Y$_4$CBi$_2$ (I4/mmm) by r²SCAN+rVV10 -> reflectance (450 nm) 39 %, reflectance (550 nm) 32 %, reflectance (633 nm) 26 %, reflectance (650 nm) 25 %
Ac3Al5SnO14 (P321) by r2SCAN -> distance to the next valence band 0.00 eV